Simulation summary

ligand redistribution HfH3(CH3O)(g) + AlH3(g) → HfH4(g) + AlH2(CH3O)(g) by ωB97X-D3(BJ) → change in entropy from reactants to products at 298 K and 1 bar -0.8 J/(mol K), zero-point energy correction to the reaction enthalpy 1.4 kJ/mol
ligand redistribution IrCl(CO)3(g) + SiH2Cl2(g) → IrH(CO)3(g) + SiHCl3(g) by ωB97X-D3(BJ) → change in entropy from reactants to products at 298 K and 1 bar 2.0 J/(mol K), zero-point energy correction to the reaction enthalpy -2.1 kJ/mol
gas-phase formation of PtI2(CO)2 and CH4 from Pt(CH3)I(CO)2 and HI by protonolysis by ωB97X-D3(BJ) → change in entropy from reactants to products at 298 K and 1 bar -21.3 J/(mol K), zero-point energy correction to the reaction enthalpy 8.3 kJ/mol
ligand redistribution MoO2I2(g) + BCl3(g) → MoO2ClI(g) + BCl2I(g) by ωB97X-D3(BJ) → change in entropy from reactants to products at 298 K and 1 bar 17.9 J/(mol K), zero-point energy correction to the reaction enthalpy -0.7 kJ/mol
the gas-phase oxidative addition Rh(CH2CHCH2)(CO)2 + SiHCl3 → RhH(CH2CHCH2)(SiCl3)(CO)2 by ωB97X-D3(BJ) (remark: a species has a lower, rearranged form) → change in entropy from reactants to products at 298 K and 1 bar -174.8 J/(mol K), zero-point energy correction to the reaction enthalpy 4.6 kJ/mol
bimolecular gas-phase abstraction step CH3 + Nb(CH3O)5 → CH4 + Nb(CH3O)4(HCHO) by ωB97X-D3(BJ) → change in entropy from reactants to products at 298 K and 1 bar 0.4 J/(mol K), zero-point energy correction to the reaction enthalpy 1.0 kJ/mol
gas-phase formation of TiF2I2 and HI from TiFI3 and HF by protonolysis by ωB97X-D3(BJ) → change in entropy from reactants to products at 298 K and 1 bar 11.7 J/(mol K), zero-point energy correction to the reaction enthalpy -6.0 kJ/mol
gas-phase ligand exchange Ru(acac)2(CO)2 + SiH2I2 → Ru(acac)I(CO)2 + SiH2IOC(CH3)(CHC(CH3)(O)), acac: acetylacetonate by ωB97X-D3(BJ) → change in entropy from reactants to products at 298 K and 1 bar 21.5 J/(mol K), zero-point energy correction to the reaction enthalpy 1.1 kJ/mol
the gas-phase protolysis SiBr(OH)3 + H2O → Si(OH)4 + HBr by ωB97X-D3(BJ) → change in entropy from reactants to products at 298 K and 1 bar -15.0 J/(mol K), zero-point energy correction to the reaction enthalpy -4.3 kJ/mol
formation of W(GeH3O)(OH)Cl2 from WO2Cl2 and GeH4 via gas-phase addition by ωB97X-D3(BJ) → change in entropy from reactants to products at 298 K and 1 bar -105.0 J/(mol K), zero-point energy correction to the reaction enthalpy 11.7 kJ/mol
the gas-phase protolysis MoBr4 + HN(CH3)2 → Mo(N(CH3)2)Br3 + HBr by ωB97X-D3(BJ) → change in entropy from reactants to products at 298 K and 1 bar -2.5 J/(mol K), zero-point energy correction to the reaction enthalpy -13.5 kJ/mol
vapor-phase oxidative addition (OA) step Mo(CH2CHCHCH2)2 + HI → MoH(CH2CHCHCH2)2I by ωB97X-D3(BJ) (remark: a species has a lower, rearranged form) → change in entropy from reactants to products at 298 K and 1 bar -169.6 J/(mol K), zero-point energy correction to the reaction enthalpy 21.5 kJ/mol
ligand redistribution Ti(CH3)2Cl2(g) + Al(CH3)3(g) → Ti(CH3)3Cl(g) + Al(CH3)2Cl(g) by ωB97X-D3(BJ) → change in entropy from reactants to products at 298 K and 1 bar 17.8 J/(mol K), zero-point energy correction to the reaction enthalpy -3.2 kJ/mol
gas-phase Rh(acac)(cod) + CH3CH2I oxidative addition yielding Rh(C2H5)(acac)(cod)I, acac: acetylacetonate, cod: 1,5-cyclooctadiene by ωB97X-D3(BJ) → change in entropy from reactants to products at 298 K and 1 bar -185.9 J/(mol K), zero-point energy correction to the reaction enthalpy 6.1 kJ/mol
ligand redistribution SiBr4(g) + SiCl4(g) → SiBr3Cl(g) + SiBrCl3(g) by ωB97X-D3(BJ) → change in entropy from reactants to products at 298 K and 1 bar 24.5 J/(mol K), zero-point energy correction to the reaction enthalpy 0.0 kJ/mol
ligand redistribution Ti(CH3)2Br2(g) + Al(CH3)3(g) → Ti(CH3)3Br(g) + Al(CH3)2Br(g) by ωB97X-D3(BJ) → change in entropy from reactants to products at 298 K and 1 bar 17.5 J/(mol K), zero-point energy correction to the reaction enthalpy -3.1 kJ/mol
ligand redistribution IrCl(CO)3(g) + Si2H6(g) → IrH(CO)3(g) + SiH3SiH2Cl(g) by ωB97X-D3(BJ) → change in entropy from reactants to products at 298 K and 1 bar 22.4 J/(mol K), zero-point energy correction to the reaction enthalpy 0.1 kJ/mol
ligand redistribution WH(O)Cl3(g) + SiH4(g) → WH2(O)Cl2(g) + SiH3Cl(g) by ωB97X-D3(BJ) → change in entropy from reactants to products at 298 K and 1 bar 18.1 J/(mol K), zero-point energy correction to the reaction enthalpy 3.9 kJ/mol
gas-phase protolysis Co(tmeda)Cl2 + (CH3)2NNH2 → Co(CH3N(CH3)NH)(tmeda)Cl + HCl, tmeda: tetramethylethylenediamine by ωB97X-D3(BJ) → change in entropy from reactants to products at 298 K and 1 bar -34.5 J/(mol K), zero-point energy correction to the reaction enthalpy -15.7 kJ/mol
the gas-phase ligand exchange Rh(MeCp)(chd) + AlCl3 → Rh(chd)Cl + Al(MeCp)Cl2, chd: 1,3-cyclohexadiene by ωB97X-D3(BJ) → change in entropy from reactants to products at 298 K and 1 bar 24.3 J/(mol K), zero-point energy correction to the reaction enthalpy -0.4 kJ/mol
reaction Ti(CH3)Cl3(g) + SiH2Cl2(g) → Ti(SiHCl2)(CH3)Cl2(g) + HCl(g) by ωB97X-D3(BJ) → change in entropy from reactants to products at 298 K and 1 bar -0.3 J/(mol K), zero-point energy correction to the reaction enthalpy -9.2 kJ/mol
gas-phase oxidative addition Mo(CH2CHCH2)Cp(CO) + HI → MoH(CH2CHCH2)CpI(CO) by ωB97X-D3(BJ) (remark: the path may end in a higher isomer of the product) → change in entropy from reactants to products at 298 K and 1 bar -158.7 J/(mol K), zero-point energy correction to the reaction enthalpy 16.3 kJ/mol
gas-phase formation of Al(CH3)2Br and H2 from AlH(CH3)2 and HBr by protonolysis by ωB97X-D3(BJ) → change in entropy from reactants to products at 298 K and 1 bar -25.6 J/(mol K), zero-point energy correction to the reaction enthalpy -2.4 kJ/mol